First-principles data

1. monoclinic HfO2, nitrogen–tantalum defect pair (N_i–Ta_Hf): hybrid DFT (HSE06) (remark: Ta_Hf–N_i can rearrange into a lower defect; N_i(-3) can rearrange into a lower defect; the host may rearrange around N_i(-3); N_i can rearrange into a lower defect) binding energy for (Ta_Hf–N_i)′′′ from Ta_Hf× + N_i′′′ (energy cost of separating the pair) 0.36 eV, binding energy for (Ta_Hf–N_i)′′′′ from Ta_Hf′ + N_i′′′ (energy cost of separating the pair) -0.11 eV